First-principles data

According to rVV10, a neutral N vacancy in ThNAt (space group P4/nmm) (24-atom cell) has a theoretical largest gap near E_F of 1.286 eV and a theoretical HOMO-LUMO gap of 0.000 eV.
According to vdW-DF-cx, CaY₂As₂ (101) (space group P4/mbm) (10.5 Å film) has an electron work function of 2.64 eV.
At the HSE06 level, a thin film exposing the (101̄0) face of MgCd₂S₃ (about 10 Å thick ({211} on the underlying cubic axes), with Mn for the outermost Cd) shows an EA of 3.86 eV.
According to HSE06, a neutral Pt-on-Ca antisite (20-fold site) in Ca3Pt7Al2 (space group C2/m) (36-atom cell) has a near-Fermi-level density of states (DOS, window half-width ≈ 0.4 eV) of 0.315 states/eV per atom.